Calculated properties

Formula & Space group & Theory & Interband ε$_{2}$ at 3 eV & Interband ε$_{2}$ at 5 eV \\
\hline
ordered Hf$_{0.25}$Ti$_{0.75}$Mn & No. 123 & r²SCAN & 15 & 9.7 \\
CoFe$_{2}$ & No. 123 & r²SCAN & 17 & 5.1 \\